{"compound": "monoclinic Fe2YLaCGe2", "space_group": "Cm", "method": "DFT (r2SCAN)", "elastic-constant Debye temperature T_D [K]": 382.5}
{"compound": "orthorhombic Al3Cu2CoZrHf2", "space_group": "Amm2", "method": "DFT (PBEsol)", "elastic-constant Debye temperature T_D [K]": 389.9}
{"compound": "BaHCl2", "space_group": "P2/m", "method": "DFT (PBEsol)", "elastic-constant Debye temperature T_D [K]": 216.2}
{"compound": "tetragonal SnMgCs2Te4", "space_group": "I-42m", "method": "DFT (PBEsol)", "elastic-constant Debye temperature T_D [K]": 131.3}
{"compound": "NbRu2Zn", "space_group": "Immm", "method": "DFT (r2SCAN)", "elastic-constant Debye temperature T_D [K]": 400.7}
{"compound": "monoclinic LaSrO4", "space_group": "C2/m", "method": "DFT (r2SCAN)", "elastic-constant Debye temperature T_D [K]": 320.0}
{"compound": "Pd3Cu2", "space_group": "I4/mmm", "method": "DFT (r2SCAN)", "elastic-constant Debye temperature T_D [K]": 302.5}
{"compound": "rhombohedral Ba3Si2GeO9", "space_group": "R-3m", "method": "DFT (PBEsol)", "elastic-constant Debye temperature T_D [K]": 532.5}
{"compound": "monoclinic AgCuAu2Ge8P8", "space_group": "P2", "method": "PET-OMAD-S (machine-learned potential)", "elastic-constant Debye temperature T_D [K]": 231.8}
{"compound": "monoclinic Pt2CoSi3", "space_group": "P21/m", "method": "PET-OMat-S (machine-learned potential)", "elastic-constant Debye temperature T_D [K]": 347.1}
{"compound": "tetragonal Zn5S2Te3", "space_group": "I-4m2", "method": "DFT (PBEsol)", "elastic-constant Debye temperature T_D [K]": 258.5}
{"compound": "monoclinic Hf5MgN6", "space_group": "C2/m", "method": "DFT (PBEsol)", "elastic-constant Debye temperature T_D [K]": 568.4}